{"compound": "diamond cubic Si", "space_group": "Fd-3m", "system": "Pd on Si's site next to interstitial H, charge +1, Cs symmetry", "method": "PBEsol at r2SCAN's lattice", "H–Si bond length at the defect (64-site supercell, single k-point) [Å]": 1.653}
{"compound": "zinc-blende SiGe", "space_group": "F-43m", "system": "Sn on Ge's site next to interstitial H, an ordered alloy, charge -1, C3v symmetry", "method": "PBEsol at r2SCAN's lattice", "remark": "the cell may be too small", "H–Si bond length at the defect (64-site supercell, single k-point) [Å]": 1.627}
{"compound": "zircon-type HfSiO4", "system": "silicon–hydrogen defect pair (Si_Hf–H_i), charge -1, C1 symmetry", "method": "PBEsol at r2SCAN's lattice", "H–Si bond length at the defect [Å]": 1.421}
{"compound": "4H-SiC", "space_group": "P63mc", "system": "Cl on C's site next to interstitial H, 4H polytype, charge -1, C1 but nearly Cs symmetry", "method": "PBEsol at r2SCAN's lattice", "length of the shortest H–Si bond at the defect center [Å]": 1.519}